Simulation summary

harmonic transition-state theory on r²SCAN+rVV10//rev-vdW-DF2 gives the reaction HCOOH* → CHOH* + O* on Ru(10-15) precovered with 2.4 Me-amd per nm² (1.69 nm² cell, Me-amd: N,N'-dimethylacetamidinate) (remark: the same calculation in rev-vdW-DF2 missed its lab check on clean surfaces' barriers; any barrier to entering the layer is left out) a log10 of the probability of reaction per impinging gas molecule at 300 °C, provided the layer does not block it of -0.7.